MnCu2P2 (manganese copper phosphide) in P-3m1 by DFT-r2SCAN -> spin polarisation P of the electric current 54 %, lowest Drude plasma frequency in any crystal direction 5.44 eV, maximum directional plasma frequency ω_p,max 5.67 eV, ρ_0λ 11.7 10⁻¹⁶ Ω m², resistivity × electron MFP, best axis 11.5 10⁻¹⁶ Ω m², worst-axis ρλ product 12.3 10⁻¹⁶ Ω m²